The (130) surface of Cr3GeC [Cmcm] (ending in Ge over 3 Cr) was studied in DFT (r2SCAN), where its local moment on the chromium atoms nearest the surface equals 2.48 μ_B. A Eu$_\text{Zn}$ center in ordered Mg$_{0.5}$Zn$_{0.5}$S [P-4m2] was studied in hybrid DFT (HSE06), where its (+/0) CTL above the VBM equals 0.91 eV and its (+/0) CTL below the CBM equals 2.90 eV. Within DFT (r2SCAN), In3GaO6 [Ia-3] is found to have a cell volume per atom of 12.3 Å³ per atom. A Si$_\text{Al}$ center in K$_{3}$Al$_{2}$As$_{3}$ [P2$_{1}$/m] (in the growth that favours it most) was studied in r²SCAN+rVV10 with HSE06 band edges, where its ΔH$_{f}$ (E$_{F}$ = E$_{VBM}$ + E$_{g}$/2) equals 0.83 eV. As migration by the interstitial mechanism in ZrO2 [P21/c] (monoclinic, charge +5) was studied in hybrid DFT (HSE06), where its [1 0 1] migration barrier equals 2.44 eV. A v$_\text{V}$ center in β-V$_{2}$O$_{5}$ (site 2e at 0.74 0.25 0.22) was studied in hybrid DFT (HSE06), where its (2-/5-) CTL above the VBM equals 2.53 eV and its (2-/5-) CTL below the CBM equals 0.36 eV. Within DFT (r2SCAN), the MgCu2-type TmAl$_{2}$(110) surface (top layer TmAl, then Al) is found to have a vacuum work function of 3.44 eV. Within hybrid DFT (HSE06), a C$_\text{O}$ center in xenotime ErPO$_{4}$ (remark: further charges may be stable; 4f levels left out) is found to have a (4+/2+) CTL above the VBM of 1.53 eV, a (4+/2+) CTL below the CBM of 6.56 eV, a (2+/+) CTL above the VBM of 1.89 eV, a (2+/+) CTL below the CBM of 6.19 eV, a (+/0) CTL above the VBM of 2.51 eV and a (+/0) CTL below the CBM of 5.57 eV. A V$_\text{Sr}^{×}$ center in SrSc$_{2}$O$_{4}$ [Pnma] (Sr-rich) was studied in DFT (r2SCAN), where its ΔE$_{f}$ equals 8.25 eV. Within hybrid DFT (HSE06), the LaY(AsO$_{4}$)$_{2}$(001) surface [I-4] (top layer 2 O, then YAs, from the bulk band edges) is found to have an ionization potential of 8.73 eV. Within r²SCAN with HSE06 band edges, Mn replacing Ir (MnIr) in BiGaIr2S6 [P21/m, monoclinic] (2e site (0.25, 0.25, 0.75)) (remark: further charges may be stable) is found to have an unpaired electron number in the q = 0 state of 4 and an unpaired electron number in the q = -1 state of 5. Within DFT (r2SCAN), Ag$_{3}$BiS$_{3}$ [P2$_{1}$/c] is found to have a calculated band gap of 1.35 eV. Within r²SCAN+rVV10 with HSE06 band edges, N on Se's site in AgGaTeSe [Cc] (in the growth that favours it most) is found to have an energy of formation for net charge 0 with the electron chemical potential at the VBM of 2.91 eV and an energy of formation for net charge -1 with the electron chemical potential at the VBM of 2.94 eV. Within DFT (r2SCAN), the random-alloy phase of Mg$_{x}$Pt$_{1-x}$S (x = 0.733) [Fm-3m] (remark: The cell didn't keep the structure that is given, since its atoms lie 0.33 Å (rms) from their sites, so its values are those of a distorted form) is found to have a mixing enthalpy of 56.1 meV per atom, a regular solution parameter Ω of 0.574 eV per shared site, a ρ of 4.69 g cm⁻³ and a (V − V$_{Vegard}$)/V$_{Vegard}$ of 5.6 %. A Rh$_\text{Zn}$ center in B4 ZnO was studied in DD-RSH-CAM, where its zero-phonon line for electron capture in charge state +1 equals 2.18 eV, its E$_{rel}$ (e⁻ capture at q = +1) equals 1.32 eV, its average phonon energy for electron capture in charge state +1 equals 71 meV, its lower-bound estimate of the Huang–Rhys parameter S for electron trapping in charge state +1 equals 18.7, its classical barrier for nonradiative electron capture in the +1 charge state equals 0.14 eV and its peak emission energy E$_{em}$ for electron capture at charge +1 (if radiative) equals 0.85 eV. the SrMoF$_{6}$(0001) surface [R-3] (top layer 3 F, then Mo, from the bulk band edges) was studied in r²SCAN+U, where its ionization potential equals 7.79 eV. the Sr$_{3}$Ga$_{2}$O$_{6}$(101) surface [I4/mmm] (top layer GaO, then O) was studied in DFT (r2SCAN), where its E$_{surf}$ equals 0.93 J/m2. Al on Si's site in ZrSi2O6 [C2/c] was studied in hybrid DFT (HSE06), where its (0/-) CTL above the VBM equals 0.97 eV and its (0/-) CTL below the CBM equals 5.82 eV. Within DFT (r2SCAN), a random alloy of Pd0.75Ir0.25F4 [Fdd2] is found to have a mixing enthalpy of -8.6 meV per atom, a regular solution parameter Ω of -0.230 eV per shared site, a net spin magnetic moment per atom of 0.05 Bohr magnetons per atom, a ρ of 5.39 g cm⁻³ and a (V − V$_{Vegard}$)/V$_{Vegard}$ of -0.1 %. Within DD-RSH-CAM, a H$_\text{i}$ center in CaGa$_{2}$S$_{4}$ [Fddd] is found to have a (+/-) CTL above the VBM of 2.56 eV and a (+/-) CTL below the CBM of 2.13 eV. Ge4TeSe3 [R3m] was studied in r²SCAN+rVV10, where its cell volume per atom equals 24.4 Å³ per atom. Within DD-RSH-CAM, a W$_\text{In}$ center in AgInW$_{2}$O$_{8}$ [P2/c] is found to have a (3+/2+) CTL above the VBM of 2.06 eV, a (3+/2+) CTL below the CBM of 2.65 eV, a (2+/+) CTL above the VBM of 2.79 eV, a (2+/+) CTL below the CBM of 1.92 eV, a (+/0) CTL above the VBM of 3.41 eV and a (+/0) CTL below the CBM of 1.30 eV. Within r²SCAN+rVV10, the random-alloy phase of ZrSe$_{2.25}$S$_{0.75}$ [P2$_{1}$/m] is found to have a mixing enthalpy of 7.2 meV per atom, a regular solution parameter Ω of 0.051 eV per shared site, a ρ of 5.20 g cm⁻³ and a (V − V$_{Vegard}$)/V$_{Vegard}$ of 0.5 %. Within DD-RSH-CAM, N on S's site in Sr2YAg5S6 [C2/m] (site 4i at 0.13 0 0.45) (remark: further charges may be stable) is found to have a (+/-) CTL above the VBM of 0.62 eV and a (+/-) CTL below the CBM of 2.14 eV.